Computed values

Formula; Symmetry; Case; Method; Result
CaAu; Pm3̄m; -; r2SCAN; net transport spin polarization along the majority-spin direction 0.0 %
Rb2SiAs2F12; R-3; gap: G0W0; the Bethe-Salpeter equation (on r2SCAN's bands); "Bethe-Salpeter binding energy Eb of the first singlet exciton 2.829 eV; energy offset ΔE of the lowest optically bright exciton from the lowest singlet state 24 meV; energy of the first non-dark singlet exciton relative to the lowest singlet 24 meV; first bright exciton's total oscillator strength 2.68 per nm³; polarization-maximized oscillator strength of the lowest bright excitonic transition 4.0 per nm³; singlet–triplet energy gap ΔEST 1956.9 meV"
RaAgAu; P6̄m2; -; linear response in PBEsol; EPC constant λ 0.22
Y₂AgHg₃; Pmm2; -; r2SCAN+rVV10, from the Fermi surface; mean plasma energy ħω_p 4.55 eV